DFT results

## Hf1 Ni10 Zr1 (Pmmm, #47)
DFT-r2SCAN results
field gradient Vzz (Hf): 25.4 ×10²¹ V/m²
field gradient's asymmetry (Hf): 0.01
quadrupole coupling size (Hf): 2070 MHz
highest NQR line (Hf): 444 MHz
field gradient Vzz (Zr): 9.74 ×10²¹ V/m²
field gradient's asymmetry (Zr): 0.00

## Ba3CeRe2N8 (P-3m1)
DFT-r2SCAN results
field gradient Vzz (Ce): -17.1 ×10²¹ V/m²
field gradient's asymmetry (Ce): 0.00
field gradient Vzz (Re): -5.35 ×10²¹ V/m²
field gradient's asymmetry (Re): 0.00
quadrupole coupling size (Re): 251 MHz
highest NQR line (Re): 75.3 MHz

## CuCo2FeCr8S16 (R3m)
DFT-r2SCAN results
field gradient Vzz (Cu): 0.37 ×10²¹ V/m²
field gradient's asymmetry (Cu): 0.00
quadrupole coupling size (Cu): 1.95 MHz
highest NQR line (Cu): 0.975 MHz
field gradient Vzz (Fe): -1.22 ×10²¹ V/m²
field gradient's asymmetry (Fe): 0.00

## Ba1 Pd2 Sb2 (I4/mmm, #139)
r2SCAN+rVV10 results
field gradient Vzz (Ba): -2.03 ×10²¹ V/m²
field gradient's asymmetry (Ba): 0.00
quadrupole coupling size (Ba): 11.6 MHz
highest NQR line (Ba): 5.80 MHz
field gradient Vzz (Pd): 1.13 ×10²¹ V/m²
field gradient's asymmetry (Pd): 0.00

## Cd1 Rb1 Sb1 (P63/mmc, #194)
r2SCAN+rVV10 results
field gradient Vzz (Sb): -17.9 ×10²¹ V/m²
field gradient's asymmetry (Sb): 0.00
quadrupole coupling size (Sb): 235 MHz
highest NQR line (Sb): 70.5 MHz

## F1 P1 Si1 (R3m, #160)
r2SCAN+rVV10 results
field gradient Vzz (Si): 1.51 ×10²¹ V/m²
field gradient's asymmetry (Si): 0.00
field gradient Vzz (P): -6.36 ×10²¹ V/m²
field gradient's asymmetry (P): 0.00
field gradient Vzz (F): 10.8 ×10²¹ V/m²
field gradient's asymmetry (F): 0.00

## Ru1 Sn2 Y3 (Pnma, #62)
DFT-r2SCAN results
field gradient Vzz (Ru): 13.8 ×10²¹ V/m²
field gradient's asymmetry (Ru): 0.34
quadrupole coupling size (Ru): 154 MHz
highest NQR line (Ru): 45.1 MHz

## TbCoH6 (R-3m)
DFT-r2SCAN results
field gradient Vzz (Co): -0.82 ×10²¹ V/m²
field gradient's asymmetry (Co): 0.00
quadrupole coupling size (Co): 8.30 MHz
highest NQR line (Co): 1.78 MHz
field gradient Vzz (H): 1.10 ×10²¹ V/m²
field gradient's asymmetry (H): 0.38

## Ag2 La1 Zn3 (Cmcm, #63)
DFT-r2SCAN results
field gradient Vzz (La): -4.03 ×10²¹ V/m²
field gradient's asymmetry (La): 0.39
quadrupole coupling size (La): 20.1 MHz
highest NQR line (La): 4.24 MHz
field gradient Vzz (Ag): -3.56 ×10²¹ V/m²
field gradient's asymmetry (Ag): 0.54

## CaAlSi (I41md)
DFT-r2SCAN results
field gradient Vzz (Ca): 0.14 ×10²¹ V/m²
field gradient's asymmetry (Ca): 0.06
quadrupole coupling size (Ca): 0.141 MHz
highest NQR line (Ca): 0.030 MHz
field gradient Vzz (Al): 1.15 ×10²¹ V/m²
field gradient's asymmetry (Al): 0.22

## Co1 Ge4 Pt3 (Pm, #6)
DFT-r2SCAN results
field gradient Vzz (Co): -1.73 ×10²¹ V/m²
field gradient's asymmetry (Co): 0.91
quadrupole coupling size (Co): 17.6 MHz
highest NQR line (Co): 3.44 MHz

## Ca3 Cr2 O12 Ti3 (Ia-3d, #230)
r2SCAN+U results
field gradient Vzz (O): 2.98 ×10²¹ V/m²
field gradient's asymmetry (O): 0.39
quadrupole coupling size (O): 1.84 MHz
highest NQR line (O): 0.537 MHz

## Ba3 O9 Pd2 Y1 (P63/mmc, #194)
DFT-r2SCAN results
field gradient Vzz (Y): 0.44 ×10²¹ V/m²
field gradient's asymmetry (Y): 0.00

## Co1 O6 Re1 Sr2 (R-3, #148)
r2SCAN+U results
field gradient Vzz (Sr): 1.43 ×10²¹ V/m²
field gradient's asymmetry (Sr): 0.03
quadrupole coupling size (Sr): 10.6 MHz
highest NQR line (Sr): 1.76 MHz
field gradient Vzz (Co): 9.89 ×10²¹ V/m²
field gradient's asymmetry (Co): 0.00

## Ge2 Ni2 Zn1 (P-3m1, #164)
DFT-r2SCAN results
field gradient Vzz (Ni): 2.73 ×10²¹ V/m²
field gradient's asymmetry (Ni): 0.00
quadrupole coupling size (Ni): 10.7 MHz
highest NQR line (Ni): 5.35 MHz
field gradient Vzz (Zn): 8.40 ×10²¹ V/m²
field gradient's asymmetry (Zn): 0.00

## Ag1 Ba1 La1 Te3 (Cmcm, #63)
r2SCAN+rVV10 results
field gradient Vzz (Ag): -1.80 ×10²¹ V/m²
field gradient's asymmetry (Ag): 0.84
field gradient Vzz (Ba): -3.60 ×10²¹ V/m²
field gradient's asymmetry (Ba): 0.07
quadrupole coupling size (Ba): 20.6 MHz
highest NQR line (Ba): 10.3 MHz

## Ga2 In1 (P63/mmc, #194)
DFT-r2SCAN results
field gradient Vzz (In): -5.50 ×10²¹ V/m²
field gradient's asymmetry (In): 0.00
quadrupole coupling size (In): 103 MHz
highest NQR line (In): 17.1 MHz

## Cl6 Cs4 V1 (P4/mnc, #128)
r2SCAN+U+rVV10 results
field gradient Vzz (Cs): -12.5 ×10²¹ V/m²
field gradient's asymmetry (Cs): 0.25
quadrupole coupling size (Cs): 1.03 MHz
highest NQR line (Cs): 0.220 MHz
field gradient Vzz (V): -2.10 ×10²¹ V/m²
field gradient's asymmetry (V): 0.00

## Al3 Ga1 Ni1 Y1 (Cmcm, #63)
DFT-r2SCAN results
field gradient Vzz (Y): 6.26 ×10²¹ V/m²
field gradient's asymmetry (Y): 0.06
field gradient Vzz (Ni): 2.17 ×10²¹ V/m²
field gradient's asymmetry (Ni): 0.47
quadrupole coupling size (Ni): 8.50 MHz
highest NQR line (Ni): 4.40 MHz

## Ga1 S9 Sb1 Tb4 (Aea2, #41)
DFT-r2SCAN results
field gradient Vzz (Ga): -1.89 ×10²¹ V/m²
field gradient's asymmetry (Ga): 0.57
quadrupole coupling size (Ga): 7.83 MHz
highest NQR line (Ga): 4.12 MHz
field gradient Vzz (Sb): -25.6 ×10²¹ V/m²
field gradient's asymmetry (Sb): 0.65

## Ag1 Rb2 S4 Ta1 (Fddd, #70)
r2SCAN+rVV10 results
field gradient Vzz (Rb): 1.69 ×10²¹ V/m²
field gradient's asymmetry (Rb): 0.24
quadrupole coupling size (Rb): 5.44 MHz
highest NQR line (Rb): 2.75 MHz
field gradient Vzz (Ag): -5.18 ×10²¹ V/m²
field gradient's asymmetry (Ag): 0.20

## Bi1 O5 Rh2 (Pnma, #62)
DFT-r2SCAN results
field gradient Vzz (Bi): -24.6 ×10²¹ V/m²
field gradient's asymmetry (Bi): 0.63
quadrupole coupling size (Bi): 251 MHz
highest NQR line (Bi): 40.5 MHz
field gradient Vzz (Rh): -2.22 ×10²¹ V/m²
field gradient's asymmetry (Rh): 0.94

## LiAgPuBr6 (P-31c)
r2SCAN+U results
field gradient Vzz (Br): 13.6 ×10²¹ V/m²
field gradient's asymmetry (Br): 0.99
quadrupole coupling size (Br): 102 MHz
highest NQR line (Br): 58.4 MHz

## Fe1 Ge1 Ir4 Zn2 (P4/mmm, #123)
DFT-r2SCAN results
field gradient Vzz (Fe): 0.96 ×10²¹ V/m²
field gradient's asymmetry (Fe): 0.00
field gradient Vzz (Ge): 0.15 ×10²¹ V/m²
field gradient's asymmetry (Ge): 0.00
quadrupole coupling size (Ge): 0.720 MHz
highest NQR line (Ge): 0.120 MHz

## Cl6 K1 Np1 Rb2 (P21/c, #14)
r2SCAN+U results
field gradient Vzz (Rb): -1.94 ×10²¹ V/m²
field gradient's asymmetry (Rb): 0.72
quadrupole coupling size (Rb): 6.25 MHz
highest NQR line (Rb): 3.39 MHz
field gradient Vzz (K): -0.32 ×10²¹ V/m²
field gradient's asymmetry (K): 0.90

## O2 Sb1 Sr2 Te2 (C2/m, #12)
r2SCAN+rVV10 results
field gradient Vzz (Sr): -5.62 ×10²¹ V/m²
field gradient's asymmetry (Sr): 0.88
quadrupole coupling size (Sr): 41.5 MHz
highest NQR line (Sr): 6.46 MHz
field gradient Vzz (Sb): 5.90 ×10²¹ V/m²
field gradient's asymmetry (Sb): 0.66

## As1 Lu1 Se1 (Pnma, #62)
DFT-r2SCAN results
field gradient Vzz (Lu): 4.72 ×10²¹ V/m²
field gradient's asymmetry (Lu): 0.23
quadrupole coupling size (Lu): 399 MHz
highest NQR line (Lu): 85.0 MHz
field gradient Vzz (As): -31.5 ×10²¹ V/m²
field gradient's asymmetry (As): 0.17

## F5 La1 V1 (C2/c, #15)
r2SCAN+U results
field gradient Vzz (La): -9.40 ×10²¹ V/m²
field gradient's asymmetry (La): 0.28
quadrupole coupling size (La): 46.8 MHz
highest NQR line (La): 9.96 MHz
field gradient Vzz (V): -3.01 ×10²¹ V/m²
field gradient's asymmetry (V): 0.48

## Al2 Mo2 V5 (P-1, #2)
DFT-r2SCAN results
field gradient Vzz (Mo): 4.05 ×10²¹ V/m²
field gradient's asymmetry (Mo): 0.18
quadrupole coupling size (Mo): 2.15 MHz
highest NQR line (Mo): 0.642 MHz
field gradient Vzz (Al): -1.58 ×10²¹ V/m²
field gradient's asymmetry (Al): 0.73

## wurtz-stannite Li2CdGeO4
DFT-r2SCAN results
field gradient Vzz (Li): 0.027 ×10²¹ V/m²
field gradient's asymmetry (Li): 0.31
quadrupole coupling size (Li): 0.026 MHz
highest NQR line (Li): 0.013 MHz
field gradient Vzz (Cd): -7.20 ×10²¹ V/m²
field gradient's asymmetry (Cd): 0.41

## Be1 Gd2 Ir2 (Immm, #71)
DFT-r2SCAN results
field gradient Vzz (Gd): -14.0 ×10²¹ V/m²
field gradient's asymmetry (Gd): 0.46
quadrupole coupling size (Gd): 429 MHz
highest NQR line (Gd): 222 MHz
field gradient Vzz (Be): 0.75 ×10²¹ V/m²
field gradient's asymmetry (Be): 0.42

## CsC4O3SF9 (P21)
r2SCAN+rVV10 results
field gradient Vzz (Cs): 9.36 ×10²¹ V/m²
field gradient's asymmetry (Cs): 0.33
quadrupole coupling size (Cs): 0.776 MHz
highest NQR line (Cs): 0.164 MHz
field gradient Vzz (S): 2.29 ×10²¹ V/m²
field gradient's asymmetry (S): 0.08